Computed values

Ba4Mg3Zn (space group P4/mmm), Ga dopant on a Zn site (Ga_Zn), 1 out of 4
functional: DFT-PBEsol
substitution energy: -0.49 eV

NpPd5Al2 (space group Fmmm), neutral Pd vacancy (12-fold site), 32-atom cell
functional: DFT-r2SCAN
density of states N(E) averaged over approximately EF ± 0.4 eV: 0.480 states/eV per atom
M_tot per cell: 0.062 μ_B
highest spin moment of any atom: 3.776 μ_B

TiSn4S2Se8 (space group P3m1), neutral Se-on-S antisite (site 1 of 2), 60-atom cell
functional: HSEsol+SOC
remark: doubtful: the cells may differ in a second way, such as a distortion that only some of them made, so their differences needn't come from the stated change
computed largest gap near EF: 0.604 eV
computed energy of the lowest unoccupied state relative to the highest occupied state: 0.604 eV

Cu3La2PdSn4 (space group C222), Ge dopant on a Sn site (Ge_Sn) (site 2 of 3), 1 out of 12
functional: DFT-PBEsol
density of states N(E) averaged over approximately EF ± 0.4 eV: 0.437 states/eV per atom

Fe2Pt2PdNi2 (space group C2/m)
functional: MACE-MPA-0 (machine-learned potential)
Voigt–Reuss–Hill shear modulus: 75.76 GPa
Young's modulus (Voigt–Reuss–Hill average): 201.1 GPa
Poisson's ratio (Voigt–Reuss–Hill average): 0.327
polycrystalline longitudinal elastic wave velocity vl: 4.798 km/s
aggregate shear-wave velocity VS: 2.432 km/s
Debye characteristic temperature from elastic data: 341.3 K

Mg4Pt3 (space group R-3m), (0001) surface, 14.1 Å film
functional: DFT-HSE06
remark: doubtful
density of states N(E) averaged over approximately EF ± 0.2 eV: 0.307 states/eV per atom

AlFe12Ga3 (space group Imm2)
functional: PET-OMat-S (machine-learned potential)
ΔEf: -0.13 eV/atom

BaO12Sr3Ti4 (space group P4/mmm), K dopant on a Sr site (K_Sr) (site 1 of 2), 1 out of 6
functional: PET-OMat-S (machine-learned potential)
substitution energy: 3.85 eV

BeSb2Sn (space group I-42d), (110) slab, t_film = 19.2 Å
functional: v2-sregTM
E_vac − E_VBM: 4.63 eV

Ba2RhNi (space group R3m), (11-20) surface, 8.5 Å film
functional: DFT-r2SCAN
surface energy per unit area: 0.66 J/m²

Au3LiNa2 (space group P63/mmc), Mg dopant on a Na site (Mg_Na), 1 out of 12
functional: optB88-vdW
density of states N(E) averaged over approximately EF ± 0.4 eV: 0.260 states/eV per atom

AgV2Zr3 (space group P4/mmm)
functional: DFT-PBEsol
density of states N(E) averaged over approximately EF ± 0.4 eV: 1.386 states/eV per atom
Voigt–Reuss–Hill shear modulus: 30.23 GPa
Young's modulus (Voigt–Reuss–Hill average): 83.78 GPa
elastic constant C11: 160.3 GPa
elastic constant C12: 96.78 GPa
elastic constant C13: 109.7 GPa

Cl6Cs2NaTi, slab cut parallel to the (110) plane, ≈11-Å-thick layer
functional: SOGGA
computed electronic band gap: 0.00 eV

Ag4Hg2SiGeSe4Te4 (space group C2)
functional: DFT-PBEsol
mixing energy relative to Ag2HgGeSe2Te2 and Ag2HgSiSe2Te2 in the C2 structure: 0.783 meV per atom

Sc4SnC2Se (space group P-6m2), (11-20) surface, 8.5 Å film
functional: DFT-r2SCAN
E_vac − E_VBM: 3.70 eV

Pt4Sc2Si3Zn (space group P-4m2), neutral antisite Zn on the Si sublattice (Zn_Si) (8-fold site), supercell size: 30 atoms, reference: pure elements
functional: MACE-MPA-0 (machine-learned potential)
E_f: 0.44 eV

AlNbRu2 (space group Fm-3m), Pt dopant on a Ru site (Pt_Ru), 1 out of 16
functional: DFT-r2SCAN
density of states N(E) averaged over approximately EF ± 0.4 eV: 0.369 states/eV per atom

Cu2CdGeS3Te (space group Cm), (010) surface, 4.0 Å film
functional: DFT-r2SCAN
electron affinity (EA): 4.17 eV

AlCaGaMg5 (space group C2/c)
functional: DFT-HSE06
density of states N(E) averaged over approximately EF ± 0.4 eV: 0.314 states/eV per atom

Nb5W4Al (space group P4/mmm), neutral Al-on-W antisite (14-fold site), 40-atom cell
functional: DFT-PBEsol
density of states N(E) averaged over approximately EF ± 0.4 eV: 0.672 states/eV per atom

wurtzite CdS (space group P63mc), Ge substituting for S, 1 in 24
functional: DFT-PBEsol
M_tot per cell: 2 μ_B
highest spin moment of any atom: 0.502 μ_B

CuGdIn (space group P-62m)
functional: MACE-MPA-0 (machine-learned potential)
frequency of the lowest Γ-point optical mode (negative values denote imaginary frequencies): 76.58 cm⁻¹

CrMnV3 (space group Cmcm), (001) slab, t_film = 8.1 Å
functional: DFT-PBEsol
density of states N(E) averaged over approximately EF ± 0.2 eV: 0.927 states/eV per atom

ZrPd5Ag2 (space group I4/mmm), (100) surface, 4.0 Å film
functional: DFT-PBEsol
remark: doubtful
density of states N(E) averaged over approximately EF ± 0.2 eV: 0.347 states/eV per atom